DFT results

We ran PET-OMat-S (machine-learned potential) on W3Rh5 in Amm2 and found that its bulk modulus is 272 GPa. We ran r²SCAN on HfTiGa2Sb2 in Imma and found that its density is 8.295 g/cm³, its mean distance to the nearest neighbour is 2.778 Å, its lattice constant a is 5.409 Å, its lattice constant b is 5.423 Å, its lattice constant c is 16.63 Å and its mean distance from Ti to its 9 nearest neighbours is 2.888 Å. When KAlSi in P63/mmc is calculated with PBEsol, the lowest optical phonon at the zone centre (negative if imaginary) is 67.10 cm⁻¹. When Ta2WMoP4 in Amm2 is calculated with PBEsol, the resistivity at 300 K is 15 μΩ cm. We ran MS0 on ZrGe3Si2N8 in R-3m and found that its volume is 10 Å³ per atom. When La2CuAg in R3m is calculated with HSE06, the volume is 30 Å³ per atom. When Hf2RhCu3 in P4mm is calculated with PET-OMat-S (machine-learned potential), the lowest optical phonon at the zone centre (negative if imaginary) is 72.96 cm⁻¹. When Mg3Sc2Os in P4/mmm is calculated with WC, the density of states within about 0.2 eV of the Fermi level is 0.420 states/eV per atom. When HfC2 in P6/mmm (on the lattice of HfB2) is calculated with rMS-RPBEl, the density of states within about 0.2 eV of the Fermi level is 0.305 states/eV per atom and the mean Fermi velocity is 8.373 10⁵ m/s. We ran WC on MgZnSe2 in P3m1 (-3% uniaxial strain along [0001], other dimensions held) and found that its theoretical smallest direct gap is 1.675 eV. When Ca3SeTe2 in Immm is calculated with vdW-DF3-opt2, the lowest optical phonon at the zone centre (negative if imaginary) is 73.03 cm⁻¹. We ran PBEsol on NiIn2 in P4/mmm and found that its elastic constant C13 is 67.29 GPa, its elastic constant C33 is 170.6 GPa, its elastic constant C44 is 33.87 GPa, its Poisson's ratio (Hill average) is 0.303, its longitudinal speed of sound in a polycrystal is 4.222 km/s and its transverse speed of sound in a polycrystal is 2.244 km/s. We ran r²SCAN on RbCdYBrCl5 in P1 and found that its highest zone-centre vibration of the computed cell is 258.7 cm⁻¹ and its energy of mixing from RbCdYBr6 and RbCdYCl6 in the P312 structure is -0.904 meV/atom. We ran PBEsol on BeAg2GeTe3Se in P1 ((001) biaxial strain, ε = +1.5%) and found that its theoretical band gap is 0.3 eV. We ran PBEsol on CuCd in Pnma (remark: without LO-TO splitting) and found that its highest zone-center phonon frequency is 191 cm⁻¹. We ran DD-RSH-CAM on Mg2SeTe in R-3m (+0.5% uniaxial strain along [1-100]) and found that its theoretical band gap is 1.2 eV.